InAl4N5 in I-4, (100) surface, 3.5 Å film by LDA => electron affinity 5.6 eV
Zr4InSiC2(11-20) in P-6m2, No. 187, t_film = 8.3 Å by PBEsol => work function 3.0 eV
TiNb2Mn3 in P4/mmm, No. 123 by PBEsol (remark: without LO-TO splitting) => top optical phonon 331 cm⁻¹
NbPt2 in Immm, Au substituting for Pt, 1 in 18 by r²SCAN => substitution energy 0.9 eV